Task: estimate the DFT-HSE06 result for the Zn_Sn defect in rutile SnO2 (space group P4_2/mnm, No. 136) (charge -1, spin 1/2, about Cs symmetry, nucleus: Sn with 6 O at 1.99 to 2.16 Å, 2.16 Å from the atom with the most spin) (remark: the isotropic part lacks core polarization).
Answer: isotropic ¹¹⁹Sn hyperfine coupling constant A_iso 115 MHz and ¹¹⁹Sn dipolar hyperfine coupling T (A∥ = a_iso + 2T) 6.22 MHz